DFT results

Within DFT-LDA, BiSbSe₃ (R3m) is found to have a compression modulus of 47 GPa.